{"compound": "Y4RhNi", "space_group": "C2/c", "system": "(001) surface, 7.6 Å film", "method": "DFT (PBEsol)", "D(E) averaged from about 0.2 eV below to about 0.2 eV above E_F [states/eV per atom]": 1.144}
{"compound": "Co4Zn", "space_group": "I4/m, No. 87", "system": "(101) surface plane, t_film = 8.9 Å", "method": "DFT-LDA", "D(E) averaged from about 0.2 eV below to about 0.2 eV above E_F [states/eV per atom]": 1.263, "near-E_F spin polarization [%]": -66.29, "highest spin moment of any atom [μB]": 1.707}
{"compound": "Nb3V4Sn2", "space_group": "P-3m1, No. 164", "system": "(11-20) surface plane, t_film = 6.7 Å", "method": "r2SCAN+SOC", "D(E) averaged from about 0.2 eV below to about 0.2 eV above E_F [states/eV per atom]": 1.037}
{"compound": "Sc2Zn2Sn", "system": "(100) thin film, around 10 Å in thickness, indices relative to the ordered structure's axes, outermost Sc exchanged for Lu", "method": "HSE06 hybrid DFT", "D(E) averaged from about 0.2 eV below to about 0.2 eV above E_F [states/eV per atom]": 0.454}
{"compound": "NiCuAl", "space_group": "Cmcm, No. 63", "system": "(001) surface plane, t_film = 3.8 Å", "method": "DFT (PBEsol)", "remark": "doubtful", "D(E) averaged from about 0.2 eV below to about 0.2 eV above E_F [states/eV per atom]": 0.558}
{"compound": "La8Al2Ge", "space_group": "C2/m, No. 12", "system": "(100) surface plane, t_film = 8.8 Å", "method": "r2SCAN meta-GGA", "D(E) averaged from about 0.2 eV below to about 0.2 eV above E_F [states/eV per atom]": 1.091}
{"compound": "HfZrAg2", "space_group": "P4mm", "method": "v2-sregTM", "D(E) averaged from about 0.2 eV below to about 0.2 eV above E_F [states/eV per atom]": 0.558, "average Fermi velocity [10⁵ m/s]": 4.536}
{"compound": "MgNbPt2", "space_group": "P4/mmm, No. 123", "system": "(110) surface plane, t_film = 4.0 Å", "method": "optB88-vdW", "D(E) averaged from about 0.2 eV below to about 0.2 eV above E_F [states/eV per atom]": 0.826}
{"compound": "Fe2Pd8Sb", "space_group": "C2/m, No. 12", "system": "(100) surface plane, t_film = 20.0 Å", "method": "HSE03", "D(E) averaged from about 0.2 eV below to about 0.2 eV above E_F [states/eV per atom]": 0.384, "near-E_F spin polarization [%]": -28.63, "highest spin moment of any atom [μB]": 3.753}
{"compound": "CaIrGaAl", "space_group": "R3m", "system": "(11-20) surface, 4.3 Å film", "method": "DFT (PBEsol)", "D(E) averaged from about 0.2 eV below to about 0.2 eV above E_F [states/eV per atom]": 0.532}
{"compound": "LaPd4Sn2", "space_group": "P4_2/mnm, No. 136", "system": "(001) surface plane, t_film = 10.6 Å", "method": "rev-vdW-DF2", "D(E) averaged from about 0.2 eV below to about 0.2 eV above E_F [states/eV per atom]": 0.784}
{"compound": "Mg7Pd2Ag", "space_group": "P3m1, No. 156", "system": "(11-20) surface plane, t_film = 4.6 Å", "method": "r2SCAN meta-GGA", "remark": "doubtful", "D(E) averaged from about 0.2 eV below to about 0.2 eV above E_F [states/eV per atom]": 0.416}
{"compound": "Hf2CuIn", "space_group": "I4/mmm, No. 139", "system": "(100) surface plane, t_film = 6.6 Å", "method": "r2SCAN meta-GGA", "D(E) averaged from about 0.2 eV below to about 0.2 eV above E_F [states/eV per atom]": 1.089}
{"compound": "Sc5Co4Pd", "space_group": "P4/mmm, No. 123", "system": "(110) surface plane, t_film = 6.5 Å", "method": "r2SCAN+rVV10", "D(E) averaged from about 0.2 eV below to about 0.2 eV above E_F [states/eV per atom]": 0.838}
{"compound": "Zr3Co2Cu", "space_group": "P4/mmm, No. 123", "system": "(110) surface plane, t_film = 6.7 Å", "method": "DFT (PBEsol)", "D(E) averaged from about 0.2 eV below to about 0.2 eV above E_F [states/eV per atom]": 0.954}
{"compound": "TaRhP", "space_group": "Pnma", "system": "(010) surface, 7.5 Å film", "method": "rev-vdW-DF2", "D(E) averaged from about 0.2 eV below to about 0.2 eV above E_F [states/eV per atom]": 0.700}
{"compound": "PdCu2Sn4", "space_group": "R-3m, No. 166", "method": "DFT-LDA", "D(E) averaged from about 0.2 eV below to about 0.2 eV above E_F [states/eV per atom]": 0.359}
{"compound": "Nb2Ti3C5", "space_group": "C2/m", "system": "(100) surface, 8.9 Å film", "method": "HISS", "D(E) averaged from about 0.2 eV below to about 0.2 eV above E_F [states/eV per atom]": 0.222}
{"compound": "MoReS3Te", "space_group": "Pm, No. 6", "method": "HISS", "D(E) averaged from about 0.2 eV below to about 0.2 eV above E_F [states/eV per atom]": 0.440}
{"compound": "Nb5Cu", "space_group": "P4/mmm, No. 123", "system": "(110) surface plane, t_film = 7.0 Å", "method": "r2SCAN+SOC", "D(E) averaged from about 0.2 eV below to about 0.2 eV above E_F [states/eV per atom]": 1.134}
{"compound": "La2Pd2Ge", "system": "(100) thin film, with a thickness of about 11 Å, orientation given in the ordered crystal's own axes", "method": "SOGGA", "D(E) averaged from about 0.2 eV below to about 0.2 eV above E_F [states/eV per atom]": 0.534}
{"compound": "YCrO4", "space_group": "I41/amd", "system": "(110) surface, 10.0 Å film", "method": "r2SCAN meta-GGA", "D(E) averaged from about 0.2 eV below to about 0.2 eV above E_F [states/eV per atom]": 0.411, "near-E_F spin polarization [%]": 100, "highest spin moment of any atom [μB]": 1.423}
{"compound": "Ba3Mg2Zn", "space_group": "P4/mmm, No. 123", "system": "(101) surface plane, t_film = 11.7 Å", "method": "DFT (PBEsol)", "D(E) averaged from about 0.2 eV below to about 0.2 eV above E_F [states/eV per atom]": 0.982}
{"compound": "NiAu2Zn", "space_group": "P4mm, No. 99", "system": "(110) surface plane, t_film = 8.1 Å", "method": "HSE06 hybrid DFT", "D(E) averaged from about 0.2 eV below to about 0.2 eV above E_F [states/eV per atom]": 0.305}
{"compound": "MnAuZn2", "space_group": "I-4m2, No. 119", "system": "(100) surface plane, t_film = 8.0 Å", "method": "HSE06 hybrid DFT", "D(E) averaged from about 0.2 eV below to about 0.2 eV above E_F [states/eV per atom]": 0.327, "near-E_F spin polarization [%]": -25.95, "highest spin moment of any atom [μB]": 4.553}
{"compound": "PtNi5", "space_group": "P4/mmm, No. 123", "system": "(110) surface plane, t_film = 10.9 Å", "method": "HSE06 hybrid DFT", "remark": "doubtful: the cells may be in different spin or electronic states, so their differences needn't come from the stated change", "D(E) averaged from about 0.2 eV below to about 0.2 eV above E_F [states/eV per atom]": 0.221, "near-E_F spin polarization [%]": -14.17, "highest spin moment of any atom [μB]": 1.296}
{"compound": "CuBi", "space_group": "Pmma, No. 51", "system": "2D sheet, 1-layer slab", "method": "rVV10", "D(E) averaged from about 0.2 eV below to about 0.2 eV above E_F [states/eV per atom]": 0.300}
{"compound": "SrMgAg", "space_group": "Pnma", "system": "(100) surface, 7.7 Å film", "method": "vdW-DF-cx", "remark": "doubtful", "D(E) averaged from about 0.2 eV below to about 0.2 eV above E_F [states/eV per atom]": 0.542}
{"compound": "Ti3FeIr2", "space_group": "P4/mmm, No. 123", "system": "(101) surface plane, t_film = 5.6 Å", "method": "r2SCAN meta-GGA", "remark": "doubtful", "D(E) averaged from about 0.2 eV below to about 0.2 eV above E_F [states/eV per atom]": 0.569}
{"compound": "La3GeS2", "space_group": "Immm, No. 71", "system": "(001) surface plane, t_film = 6.3 Å", "method": "r2SCAN meta-GGA", "D(E) averaged from about 0.2 eV below to about 0.2 eV above E_F [states/eV per atom]": 0.469}
{"compound": "Mo4Cr5", "space_group": "I4/mmm, No. 139", "system": "(110) surface plane, t_film = 18.9 Å", "method": "DFT (PBEsol)", "D(E) averaged from about 0.2 eV below to about 0.2 eV above E_F [states/eV per atom]": 0.873}
{"compound": "NbNi4", "space_group": "Imma", "method": "DFT-LDA", "D(E) averaged from about 0.2 eV below to about 0.2 eV above E_F [states/eV per atom]": 0.523}